* Al7MgBa2 (No. 115), neutral aluminum vacancy defect (VAl) (site 3 of 5), 30-atom cell: PBEsol density of states within about 0.4 eV of the Fermi energy 0.337 states/eV per atom
* Al6Ag6La (No. 12): r2SCAN-L density of states within about 0.4 eV of the Fermi energy 0.326 states/eV per atom
* RbAmCO5 (P63/mmc), neutral C vacancy, 48-atom cell: HSE06 (remark: doubtful) density of states within about 0.4 eV of the Fermi energy 0.091 states/eV per atom, spin polarization ratio near the Fermi energy 70.50 %
* LiUO3 (R3c), (11-20) surface, 10.8 Å film: TASK largest atomic spin magnetic moment 1.165 Bohr magnetons
* PbSnZn2As2Sb2 (No. 5): SevenNet-0 (machine-learned potential) (remark: doubtful: it relaxed to a cell whose proportions differ from the given one's by over 8%) V/N 30.3 Å3/atom
* SrNbO3 (I4/mcm), neutral Nb vacancy, 30-atom cell: HSE06 density of states within about 0.4 eV of the Fermi energy 0.054 states/eV per atom
* Co4PtNi8 (C2/m), (001) surface, 10.2 Å film: r²SCAN work function 4.11 eV
* calcium iridate (CaIrO3) (No. 182), antimony substituting for iridium (SbIr), 1 in 6: MS0 (remark: doubtful: it includes the strain energy of another functional's geometry) substitution energy -2.18 eV
* ordered In0.6Al0.4P (No. 5): MS0 (remark: doubtful) m_e* 0.37 m0
* CrNaF6 (No. 225), (0 0 1) surface, 12.2 Å film: r²SCAN mean nearest-neighbour (NN) spacing 1.819 Å, separation of the film's two opposite outermost atomic planes 11.67 Å, shortest interatomic distance 1.713 Å
* Ga4PtRu3 (No. 166), (10-10) surface, 6.1 Å film: r²SCAN work function 4.60 eV
* PtPd8Sn2 (Immm): r2SCAN-L (remark: doubtful: it includes the strain energy of another functional's geometry) ΔH_f -0.31 eV per atom
* Pd2Au3In8 (Cmmm), (100) surface, 9.2 Å film: HSE06 (remark: doubtful) work function 4.04 eV
* Lu5Sc3C6 (P1): AM05 (remark: doubtful: it includes the strain energy of another functional's geometry) E_mix (ref. Sc4C3 and Lu4C3, both I-43d) 9.219 meV per atom
* Sn3Te4 (No. 166): r²SCAN density of states within about 0.4 eV of the Fermi energy 0.463 states/eV per atom
* InAlBi2 (I-42d), (110) surface, 7.0 Å film: sX-LDA E_vac − E_VBM 4.60 eV